Q: What does r2SCAN give for a Ga atom (bonded to 4 O; to 5 O without the defect; 2.09 Å from the defect) at an O vacancy (charge +2; the missing O was bonded to 3 In and 1 Ga; nearest metals Ga at 2.1 Å, In at 2.4 Å, In at 2.4 Å, In at 2.6 Å and In at 3.1 Å) in amorphous InGaZnO4 with a low mass density of 5.53 g cm⁻³ (remark: such values missed their lab check; a learned potential made the glass)?
A: The gallium-71 quadrupolar coupling C_Q is 14.2 MHz and the EFG tensor asymmetry is 0.50.

Task: estimate the B2GP-PLYP-D3(BJ)//ωB97X-D3(BJ) result for O⁻ formation from gaseous SeOBr2 by electron-induced ion-pair dissociation, leaving SeBr2⁺ (remark: not checked against measurements).
Answer: E_th (thermochemical, 0 K) 11.04 eV

Task: estimate the HSE06 result for an adatom of Al on free-standing monolayer phosphorene (remark: such sites, shapes and spins missed their lab check).
Answer: net magnetic moment from spin at q = +1 0.0 μB, shortest Al–P interatomic distance at charge +1 2.62 Å, h_Al above the outer atomic plane (q = +1) 1.81 Å, Bader (QTAIM) charge of the Al atom, q = +1 0.89 e, net magnetic moment from spin at q = 0 1 μB and shortest Al–P interatomic distance at charge 0 2.32 Å

Q: What does DD-r2SCAN give for the C–Al complex (C(O)–Al(Hf)) in ordered Hf0.5Zr0.5O2 (space group Pc) (ordered alloy, lowest-energy configuration for each charge state) (remark: the supercell may bias an open shell's anisotropy; not checked against measurements)?
A: The lowest principal elastic dipole moment at charge 0 (positive sign: defect expands the lattice) is 0.2 eV, the second-largest principal component of the elastic dipole tensor for charge state 0 (positive if the defect expands the lattice) is 6.8 eV and the largest eigenvalue of the defect force-dipole tensor at charge 0 (positive when the defect expands the lattice) is 12.4 eV.

Task: estimate the HSE06-D3(BJ)//r2SCAN+rVV10 result for the etch step *HfF4 + *O + HF(g) + H2O(g) → *HfF4-F + *O-H + H2O(g) (HF splitting its H-F bond over HfF4 and O, with H2O as the proton's relay) on non-crystalline HfO2 with 6.7 F atoms per square nanometre (starting geometry around one Hf atom: Hf-O bonds of 1.96, 2.03, 2.03 Å, Hf-F bonds of 2.16, 2.18, 2.25, 2.43 Å, in a cell of 1.19 nm²) (remark: not checked against measurements; one patch of a glass that a learned potential made; one site of one small amorphous model; other bonds change too; the product isn't quite the equation's; the surface is metastable, as it has a lower form).
Answer: reaction energy from the separated reactants to the separated products -1.37 eV, reaction energy with products still adsorbed, relative to the separated reactants -1.97 eV and E_des of the gaseous product 0.60 eV

Task: estimate the LAK result for F_O in orthorhombic Hf0.5Zr0.5O2 between TiN(111) electrodes with 5.6 extra O per nm² (site bound to 2 Hf and 1 Zr in the o-Hf0.5Zr0.5O2 layer, 7.1 Å away from the electrode's terminating plane at interface 1, defect density 6.3 × 10¹³ cm⁻²) (remark: one site in one model; not checked against measurements).
Answer: defect formation energy at the electrode Fermi level, referenced to F2 and O2 molecules 0.71 eV

Task: estimate the HSE06 result for Se on S's site in free-standing monolayer 1T-ZrS2 (remark: not checked against measurements).
Answer: neutral formation energy referenced to solid Se and α-S 0.30 eV

Task: estimate the r2SCAN result for an O vacancy near the interface of monoclinic-phase HfO2(001) on an amorphous SiO2 layer (d = 0.6 Å from interface 2 into a-SiO2, first shell 1 Hf / 1 Si) (remark: one site in one model; a metastable level in HSE06; not converged with the cell's size; the same calculation in HSE06 missed its lab check).
Answer: CTL (+2/+1) relative to the m-HfO2 VBM 3.20 eV

Task: estimate the rev-vdW-DF2 result for the reaction RuCp2* → Ru(Cp)* + (Cp)* on Ru(0001) precovered with 7.5 H per nm² (1.59 nm² cell) (remark: this method missed its lab check on clean surfaces' barriers; DFT didn't follow the whole path).
Answer: activation energy from the adsorbed reactant 1.43 eV and transition-state energy referenced to the vapor-phase reactant 0.38 eV

Q: What does r2SCAN-D4//ωB97X-D3(BJ) give for gaseous TiClBr (name: bromochlorotitanium)?
A: The vertical ionization energy is 8.21 eV.

Task: estimate the r2SCAN result for Si substituting for Ti at the coincidence interface of C54 TiSi2(001) with Ti-terminated TiN(111) (substituting on the most compressed Ti site, one antisite atom per 1.38 nm², matched at 7:19 surface cells, rotated by 4.2°, TiN strained by -3.1% and -3.6%, with a the shortest axis and c the longest) (remark: not checked against measurements; an idealized interface, with no sites tried inside the TiN; the host has moments that may be an artifact; the interface was relaxed in a higher electronic state).
Answer: E_seg relative to a substitutional site in bulk TiSi2 (negative if bound) -0.93 eV

Task: estimate the harmonic transition-state theory on rev-vdW-DF2 result for cyclo[CH(O)CH2CH2CHCHCH2CH2CH]* + O* → cyclo[CCH2CH2CH(O)CHCH2CH2CH]* + OH* on Rh(211) (remark: this method missed its lab check on barriers).
Answer: log₁₀(k_1/s⁻¹), forward step, per site with θ = 1 for each adsorbed reactant, T = 200 °C 1.1, log₁₀(k_1/s⁻¹), forward step, per site with θ = 1 for each adsorbed reactant, T = 300 °C 3.2, log₁₀(k_1/s⁻¹), forward step, per site with θ = 1 for each adsorbed reactant, T = 400 °C 4.7 and log10 k_b (s⁻¹ per site, unit coverages) at 300 °C 0.1

Q: What does rev-vdW-DF2 give for CNC(CH3)NC adsorbed on Co(0001) (remark: this method missed its lab check)?
A: The formation energy relative to CH4(g), NH3(g) and H2(g) is 5.16 eV.

Task: estimate the LAK on r2SCAN geometries result for an O atom (bonded to 1 Ga and 3 Zn; 2.95 Å from the defect) at interstitial H (charge -1; as H on metal; nearest metals Zn at 1.6 Å, In at 2.1 Å, Zn at 2.5 Å, Ga at 2.5 Å and Zn at 3.2 Å) in a-InGaZnO (In:Ga:Zn = 2:1:2) (remark: such values missed their lab check; a learned potential made the glass; usually not the lowest form at this charge; includes a lasting rearrangement of the glass).
Answer: ¹⁷O C_Q -2.08 MHz

Q: What does HSE06 give for interstitial H in non-crystalline In-Zn oxide of metal ratio In:Zn = 1:1 (mean over 6 sites with 1 In and 1 Zn nearby) (remark: a learned potential made the glass; not checked against measurements; in r2SCAN it would probably ionise first at some sites; a larger cell would probably lower r2SCAN's barrier at some sites)?
A: The smallest activation energy for an elementary H jump between metal cations, charge state -1 is 1.01 eV.

Q: What does r2SCAN+rVV10 give for wurtzite AlN with Zn on 25% of the cation sites and Zr on 25% of the cation sites (stress-free, one quasi-random Al24Zn12Zr12N48 cell, uniform polarization reversal through the layered hexagonal structure) (remark: this method missed its lab check; real films switch at far lower fields)?
A: The E_c (intrinsic, max. path slope, forward) is 15.2 MV/cm and the intrinsic coercive field for backward switching, from the steepest slope of the energy path is 15.8 MV/cm.

Task: estimate the HSE06 on r2SCAN geometries result for a Zn atom (bonded to 4 O; 3.59 Å from the defect) at interstitial H (charge -1; as H on metal; nearest metals Zn at 1.7 Å, Zn at 1.8 Å, Zn at 2.7 Å, Zn at 3.1 Å and Zn at 3.2 Å) in amorphous In-Ga-Zn oxide (In:Ga:Zn = 5:1:6) (remark: such values missed their lab check; a learned potential made the glass; usually not the lowest form at this charge).
Answer: ⁶⁷Zn quadrupole coupling constant (C_Q) 19.1 MHz

Q: What does r2SCAN molecular dynamics give for a recoiling O atom in MgO (space group Fm-3m) (bonded to 6 Mg, 184-atom cell at 0 K, kicked along [-0.24 -0.73 1], 37° from pointing at a bonded neighbour, on a line that passes 0.7 Å from the O atom 2.9 Å ahead, one trajectory after a recoil of 24.8 eV)?
A: The PKA kinetic energy at t = 29.05 fs is 2.77 eV, the PKA kinetic energy at t = 41.08 fs is 0.64 eV, the PKA kinetic energy at t = 63.23 fs is 0.13 eV, the PKA kinetic energy at t = 92.86 fs is 0.31 eV, the PKA kinetic energy at t = 141.38 fs is 0.36 eV and the PKA kinetic energy at t = 208.5 fs is 0.37 eV.

Task: estimate the HSE06-D3(BJ)//r2SCAN+rVV10 result for the reaction Mo(CO)6 → Mo(CO)5* + CO on amorphous SiO2 with 4.1 × 10¹⁴ F atoms/cm² (slab cell with a surface area of 1.45 nm²) (remark: not checked against measurements; one patch of a glass that a learned potential made; the slab has a lower form).
Answer: ΔE, separated reactants → adsorbed products 0.77 eV, reaction energy from the separated reactants to the separated products 0.91 eV and by-product desorption energy 0.14 eV

Q: What does scalar-relativistic r2SCAN give for an isolated pair of neutral He and Be atoms (lowest electronic state found, positive if the Be end is positive)?
A: The electric dipole moment μ(r = 1.2 Å) is -4.24 D, the electric dipole moment μ(r = 1.3 Å) is -3.97 D, the electric dipole moment μ(r = 1.4 Å) is -3.63 D, the electric dipole moment μ(r = 1.5 Å) is -3.24 D, the electric dipole moment μ(r = 1.6 Å) is -2.85 D and the electric dipole moment μ(r = 1.8 Å) is -2.09 D.

Q: What does DD-RSH-CAM give for O in an interstitial position in boron nitride (space group F-43m) (remark: a lower state may be missing; this method missed its lab check on levels)?
A: The ZPL energy for electron capture by the +1 charge state is 4.62 eV, the lattice relaxation energy for electron capture by the +1 charge state is 0.66 eV, the mean phonon energy of the q → q − 1 electron-capture transition with q = +1 is 157 meV, the lower bound to the Huang-Rhys S factor for electron capture at a centre in charge state +1 is 4.2, the classical energy barrier to non-radiative electron capture by the defect in charge state +1 is 5.94 eV and the luminescence peak if a centre of charge +1 captures an electron radiatively is 3.96 eV.

Task: estimate the PBEsol result for Lu3TlC (space group Pm-3m) (r2SCAN structure) (remark: its Fermi surface is small, so slight doping could change this greatly).
Answer: G/A (ballistic) across (001) 0.0367 ×10¹⁵ S/m², G/A (ballistic) across (110) 0.0337 ×10¹⁵ S/m² and G/A (ballistic) across (111) 0.0344 ×10¹⁵ S/m²

Q: What does PBEsol on r2SCAN geometries give for the model's 3 O atoms bonded to two Hf in the amorphous HfO2 in a stack of amorphous HfO2 layer between (001)-oriented TiN electrodes (remark: atoms' shifts narrowly missed their lab check; one small model of the interface; the stack has a lower, rebuilt form; the shift's zero is unsure by a few tenths of an eV)?
A: The avg. initial-state O 1s BE shift vs. the mean BE in a-HfO2, 3–5.5 Å from the metal is -0.49 eV, the minimum initial-state O 1s core-level shift relative to the mean line in amorphous HfO2 3 to 5.5 Å from the metal is -0.78 eV and the maximum O 1s initial-state CLS with respect to the average line position 3–5.5 Å from the metal in a-HfO2 is 0.03 eV.

Q: What does spin-polarized r2SCAN+rVV10 on geometries relaxed without spin give for a shorted capacitor of tetragonal (P4mm) BaTiO3 (001) between RuO2-ended SrRuO3(001) electrodes (17 cation planes thick, ending in BaO, cubic perovskite SrRuO3 strained to fit the film, abrupt single-domain model, with Pb in place of all the outermost cations at its top interface, polarized away from the top interface) (remark: the same calculation in HSE06 missed its lab check; a band edge is near the Fermi level in r2SCAN+rVV10, so carriers may spill into the film)?
A: The electron barrier height for polarization directed away from the interface is 0.84 eV, the electron injection barrier at the electrode to which the polarization points is 0.18 eV, the depth of the valence-band maximum below the electrode Fermi level (P away from the interface) is 1.37 eV and the hole Schottky barrier height with polarization pointing toward the interface is 2.03 eV.